DFT results

When SNF3 (No. 62) (at 6 GPa) is calculated with HSE06+D3, the calculated smallest direct gap is 6.455 eV. When C4S6 (No. 14) is calculated with OFR2, the calculated smallest direct gap is 1.596 eV.